H loss from SiH3Cl* to give SiH2Cl* and H* on the Si-terminated (111) facet of NiSi2 already carrying 9.5 Cl adatoms per nm², periodic surface cell of 1.15 square nanometres
functional: rev-vdW-DF2
remark: not checked against measurements; the surface itself rearranges; the layer rearranges into a higher form than its reference, and a lower one may exist
ΔE_rxn (species adsorbed separately): 0.69 eV

surface step H2O* + I* → HI* + OH* on the Sc/Si-terminated (010) surface of ScSi, indexed with axes c < a < b
functional: r²SCAN+rVV10//rev-vdW-DF2
remark: not checked against measurements
ΔE_rxn (species adsorbed separately): 1.24 eV

HfHNCl* dissociation to HfHCl* and N* on HfN(100) with mixed Hf/N termination
functional: r²SCAN+rVV10//rev-vdW-DF2
remark: this method puts whole depositions too far uphill
ΔE_rxn (species adsorbed separately): 2.50 eV

Zr2Al2O7 with an amorphous structure, reaction Zr-O + HCl → Zr-Cl + H-O of one molecule with one Zr-O bond, at one representative 2.17 Å Zr–O bond, attacked Zr coordinated by 8 O, leaving O by 1 Al and 2 Zr at 97° and 112° to that bond
functional: r²SCAN on r²SCAN+rVV10 geometries
remark: the same calculation in r2SCAN+rVV10 missed its lab check on reaction energies; a learned potential made the glass; other bonds change too; the search is unsure in glasses with a metal; the molecule splits at another bond first; the attacked bond doesn't fully break
reaction energy relative to the gas-phase molecule and the pristine glass (negative = exothermic): 2.58 eV

the reaction HN(CH3)2* → N(CH3)2* + H* on Pt(111)
functional: rev-vdW-DF2
remark: not checked against measurements
ΔE_rxn (species adsorbed separately): 0.65 eV

the reaction N2O* → NO* + N* on Ru(0001) precovered with 1.3 dmpd per nm², 1.59 nm² cell, dmpd: 2,4-dimethylpentadienyl
functional: RPBE//rev-vdW-DF2
remark: not checked against measurements
ΔE_rxn (species adsorbed separately): -2.17 eV

Al(CH3)2Cl2* → Al(CH3)2Cl* + Cl* step on the (001) face of Al/Cu-terminated η2-CuAl, indexed with b < c < a
functional: RPBE//rev-vdW-DF2
remark: this method puts whole depositions too far uphill
ΔE_rxn (species adsorbed separately): -0.13 eV

the reaction IrCp(CO)2* + H* → Ir(CO)2* + CpH* on Ir(100)
functional: r²SCAN+rVV10//rev-vdW-DF2
remark: this method puts whole depositions too far uphill; an adsorbate's ring lies on the surface, and has nearly left its metal
ΔE_rxn (species adsorbed separately): 0.18 eV

Cl atom transfer from adsorbed AlClI to the Al-terminated Ni2Al3(10-11) surface, leaving AlI*
functional: RPBE//rev-vdW-DF2
remark: this method puts whole depositions too far uphill
ΔE_rxn (species adsorbed separately): -0.57 eV

amorphous SiO2 slab carrying 4.1 F atoms per nm² of surface, etch step (*O)SiF3 + *Si-F → *O-*Si + SiF4(g) (SiF4 leaving, with a neighbour's F; once the site has reacted with 2 HF), at the Si atom initially coordinated to three F at 1.56, 1.57 and 1.57 Å and one O at 1.60 Å, breaking the 1.60 Å bond, 1.45 nm² supercell
functional: RPBE//r²SCAN+rVV10
remark: not checked against measurements; one patch of a glass that a learned potential made; one site of one small amorphous model; the surface is metastable, as it has a lower form
E(adsorbed products) − E(reactants), before desorption: 1.98 eV

slab of Si(110) whose top-layer atoms are each capped with one H, etch step (*Si)(*SiH)Si(OH)2 + H2O2(g) → (*Si)Si(OH)3 + *SiH(OH) (H2O2 breaking the Si-Si chain bond; once the site has reacted with 1 H2O), lateral cell size: 1.25 nm²
functional: rev-vdW-DF2//r²SCAN+rVV10
remark: not checked against measurements
product energy relative to the separated reactants: -4.29 eV
reaction energy from separated reactants to product at the most favorable site found: -4.48 eV

Si(001)-(2×1) with no spectator adsorbates around the reaction site, reaction SiH2Cl* → SiH2* + Cl* (decomposition of an adsorbed fragment; the group's Cl moves to a surface Si atom that is three or more bonds from its site, and its Si atom bonds to a surface Si atom that is two bonds from its site) at the two atoms of one dimer (Si-SiH2Cl and Ge-Cl), 2.36 nm² simulation cell
functional: RPBE//r²SCAN+rVV10
remark: not checked against measurements; a state with two lone dangling bonds may have a lower, spin-polarized form; the reference surface relaxed to a lower form
reaction energy (negative = exothermic): -0.21 eV